{"formula": "subsurface interstitial C in stepped Ru(10-15)", "case": "areal carbon concentration 1.0 nm⁻², lowest-energy configuration with the atom in the first 2.15 Å below the surface", "xc": "rev-vdW-DF2", "vibrational frequency of C in the fixed host (lowest of three modes) [cm⁻¹]": 255, "vibrational frequency of C in the fixed host (middle of three modes) [cm⁻¹]": 478, "vibrational frequency of C in the fixed host (highest of three modes) [cm⁻¹]": 804}
{"formula": "an extra C atom in amorphous WN", "case": "in one cell, at the highest saddle of the easiest endless path, with nearby atoms N 1.81, W 2.02, W 2.06, W 2.08, W 2.14, W 2.28 Å away", "xc": "DFT (r2SCAN)", "remark": "a learned potential made the glass; no mode is imaginary here, as the unstable one also moves the host", "vibrational frequency of C in the fixed host (lowest of three modes) [cm⁻¹]": 486, "vibrational frequency of C in the fixed host (middle of three modes) [cm⁻¹]": 589, "vibrational frequency of C in the fixed host (highest of three modes) [cm⁻¹]": 600}
{"formula": "single C atom inserted into amorphous Ta50C25N25", "case": "in one cell, at the highest saddle of the easiest endless path, with nearby atoms C 1.48, Ta 2.05, Ta 2.08, Ta 2.15 Å away", "xc": "DFT (r2SCAN)", "remark": "a learned potential made the glass; no mode is imaginary here, as the unstable one also moves the host", "vibrational frequency of C in the fixed host (lowest of three modes) [cm⁻¹]": 156, "vibrational frequency of C in the fixed host (middle of three modes) [cm⁻¹]": 705, "vibrational frequency of C in the fixed host (highest of three modes) [cm⁻¹]": 775}